Calculated properties

Q: What does r²SCAN ΔSCF give for a Ga atom (neighbours O at 1.88, 1.89, 2.08 and 2.22 Å; H at 1.54 Å; nearest metal Zn at 2.90 Å; 1.54 Å from the defect) at interstitial H (charge -1; as H on metal; nearest metals Ga at 1.5 Å, Zn at 2.3 Å, Ga at 2.5 Å, Ga at 2.9 Å and Zn at 3.0 Å) in am-InGaZnO4 (remark: not checked against measurements; a learned potential made the glass; the structure isn't a minimum in HSE06; usually not the lowest form at this charge; without the cell's charged background, about 0.2 eV higher per unit of positive charge)?
A: The core-level Ga 2p binding-energy shift (relative to its element's mean in the defect-free film) is -0.19 eV.